crystal; symmetry; system; functional; remark; result
alpha-quartz SiO2; P3221; Mg on Si's site next to N on O's site, charge -1, spin 1, about C1 symmetry, nucleus: O with 1 Si at 1.56 Å and 1 Mg at 1.86 Å, 2.85 Å from the atom with the most spin; DD-PBE0 on HSE06 geometries; -; "a_iso(¹⁷O) -7.68 MHz; anisotropic part b of the ¹⁷O hyperfine interaction (A∥ = a_iso + 2b) -2.53 MHz; quadrupolar coupling constant χ of oxygen-17 -2.59 MHz; Voronoi spin population of the atom 0.027 electrons"
alpha-Al2O3; R-3c; N on the O site, charge +2, spin 1/2, about C1 symmetry, nucleus: O with 4 Al at 1.88 to 2.08 Å, 2.52 Å from the atom with the most spin; r2SCAN on HSE06 geometries; in a test radical the isotropic part was over 25% off the all-electron value; "a_iso(¹⁷O) -10.0 MHz; anisotropic part b of the ¹⁷O hyperfine interaction (A∥ = a_iso + 2b) -8.61 MHz"
monoclinic ZrO2; P21/c; interstitial O, charge +1, spin 1/2, about C1 symmetry, nucleus: O with 1 O at 1.36 Å and 3 Zr at 2.20 to 2.38 Å, 1.36 Å from the atom with the most spin; PBEsol on HSE06 geometries; this charge is never the stable one; "a_iso(¹⁷O) -9.75 MHz; anisotropic part b of the ¹⁷O hyperfine interaction (A∥ = a_iso + 2b) -31.2 MHz; quadrupolar coupling constant χ of oxygen-17 -14.3 MHz; Voronoi spin population of the atom 0.171 electrons"
monoclinic HfO2; P21/c; interstitial Ti, charge -1, spin 1/2, about C1 symmetry, nucleus: O with 4 Hf at 2.10 to 2.25 Å, 3.24 Å from the atom with the most spin; r2SCAN on HSE06 geometries; in a test radical the isotropic part was over 25% off the all-electron value; "a_iso(¹⁷O) -19.5 MHz; anisotropic part b of the ¹⁷O hyperfine interaction (A∥ = a_iso + 2b) -3.89 MHz"
MgO (magnesium oxide); Fm-3m; magnesium–oxygen divacancy, charge -1, spin 1/2, about C4v symmetry, nucleus: O with 6 Mg at 2.09 to 2.13 Å, 3.66 Å from the atom with the most spin, mean of 4 alike; DD-PBE0 on HSE06 geometries; -; "a_iso(¹⁷O) -16.6 MHz; anisotropic part b of the ¹⁷O hyperfine interaction (A∥ = a_iso + 2b) -2.79 MHz; quadrupolar coupling constant χ of oxygen-17 -0.57 MHz; Voronoi spin population of the atom 0.018 electrons"
cubic In2O3; -; Zn on the In site, charge +1, spin 1, on the In site with 6 O at a mean 2.19 Å, about C2 symmetry, nucleus: O with 3 In at 2.16 to 2.27 Å, with the most spin, mean of 2 alike; PBEsol on HSE06 geometries; a lower, rearranged state exists; "a_iso(¹⁷O) -11.1 MHz; anisotropic part b of the ¹⁷O hyperfine interaction (A∥ = a_iso + 2b) -39.5 MHz; quadrupolar coupling constant χ of oxygen-17 -6.80 MHz; Voronoi spin population of the atom 0.537 electrons"
anatase (TiO2); -; Fe on the Ti site, charge 0, spin 2, about D2d symmetry, nucleus: O with 3 Ti at 1.93 to 1.98 Å, 3.85 Å from the atom with the most spin, mean of 8 alike; PBEsol on HSE06 geometries; -; "a_iso(¹⁷O) -0.18 MHz; anisotropic part b of the ¹⁷O hyperfine interaction (A∥ = a_iso + 2b) -0.30 MHz; quadrupolar coupling constant χ of oxygen-17 -0.92 MHz; Voronoi spin population of the atom 0.005 electrons"
beta-Ga2O3; C2/m; complex formed by the O self-interstitial and the O self-interstitial, charge -1, spin 1/2, about Ci symmetry, nucleus: O with 4 Ga at 1.98 to 2.13 Å, 2.34 Å from the atom with the most spin, mean of 2 alike; r2SCAN on HSE06 geometries; "this charge is never the stable one; in a test radical the isotropic part was over 25% off the all-electron value"; "a_iso(¹⁷O) -18.6 MHz; anisotropic part b of the ¹⁷O hyperfine interaction (A∥ = a_iso + 2b) -7.96 MHz"